Calculated properties

1. amorphous Hf2Si2O5N2, one He atom, at one cell's lowest site, centred 2.69 Å from the nearest atom of the undisturbed glass, closest contact He to O 2.70 Å: rev-vdW-DF2 on r2SCAN+rVV10 geometries (remark: not checked against measurements; a learned potential made the glass) solution energy (from the free gas, negative if bound) 0.00 eV
2. α-Ga2O3 (R-3c), Mg on Ga's site, charge +1, no free-carrier scattering, 1e20 defects/cm³, averaged over directions: HSE06 (partly with r2SCAN force constants) + T-matrix and Boltzmann transport (remark: the same calculation in r2SCAN missed its lab check on dopants that give free carriers; the defect's scattering is probably a little low) lattice thermal conductivity at 300 K (with only the defect's force-constant change) 12.5 W/(m K)
3. gas-phase H₂S activation by Ni(CO)₃ through oxidative addition to yield NiH(SH)(CO)₃: r2SCAN-D4//ωB97X-D3(BJ) (remark: the same calculation in ωB97M-V missed its lab check on transition metals' reaction enthalpies; a species has a lower, rearranged form) reaction enthalpy at 298 K 32.2 kJ/mol
4. e⁻ + PtF(acetylacetonate) → PtF⁺ + acetylacetonate + 2 e⁻ in the gas phase, acac: acetylacetonato: r2SCAN-D4//ωB97X-D3(BJ) (remark: not checked against measurements; includes a large, rough spin-orbit shift; a ground state's spin is unsure) thermochemical threshold energy at 0 K 13.97 eV
5. beta-silicon nitride, Mg-on-Si substitution next to a P-on-Si substitution, charge 0, spin 1/2, about C1 symmetry, nucleus: Mg with 4 N at 1.92 to 2.00 Å, part of the defect, 2.0 Å from the atom with the most spin: DFT-HSE06 (remark: the sign means little, as η is near 1) quadrupole coupling eQVzz/h of ²⁵Mg -7.84 MHz, field-gradient asymmetry η 0.98
6. alpha-quartz SiO2 (P3221), F on O's site next to S on O's site, charge 0, spin 1/2, about C1 symmetry, nucleus: O with 2 Si at 1.61 to 1.62 Å, 1.62 Å from the atom with the most spin: PBEsol on HSE06 geometries (remark: this charge is never the stable one) isotropic ¹⁷O hyperfine coupling a -66.2 MHz, axial ¹⁷O hyperfine coupling b (A∥ = a + 2b) -10.4 MHz, quadrupole coupling eQVzz/h of ¹⁷O -5.07 MHz, net spin on the atom (in its Voronoi cell) 0.071 electrons
7. monoclinic HfO₂(001) sandwiched between Ti₃AlC(001) electrodes, Ti atom (bonded to 1 C at 2.12 Å, 1 Cl at 2.43 Å, 4 Al at 2.64 to 3.09 Å and 1 Hf at 3.24 Å; bonded to the added Cl; in the electrode's outer plane) at Cl on O's site (2.2 Å into the monoclinic HfO2(001) from the electrode's outer plane) in a stack: r2SCAN ΔSCF (remark: atoms' shifts narrowly missed their lab check; one small model of the interface; the stack's own moments are left out) core-level Ti 2p binding-energy shift (relative to the same atom without the defect) -0.45 eV
8. hexagonal lanthana (P3̄m1), Al-on-La substitution next to a F-on-O substitution, charge 0, spin 1/2, on the O site with 6 La at a mean 2.73 Å, about C1 symmetry, nucleus: La with 7 O at 2.33 to 2.74 Å, 3.86 Å from the atom with the most spin: r2SCAN on HSE06 geometries (remark: the cell is far too small for this state) net spin on the atom (in its Voronoi cell) 0.007 electrons